Computed values

* Co3Ni2Cu3 in R3m: PET-OMat-S (machine-learned potential) formation energy per atom 0.06 eV per atom